PET-OMat-S (machine-learned potential) gives intermetallic CoPdNi4 [#156] (-1.2% [11-20] uniaxial strain) (remark: without LO-TO splitting) a top optical phonon of 288 cm⁻¹.